{"compound": "Ta₃Ni₄Si₄", "space_group": "Immm, No. 71", "method": "r2SCAN meta-GGA", "ρλ along the worst axis [×10⁻¹⁶ Ω m²]": 21.0}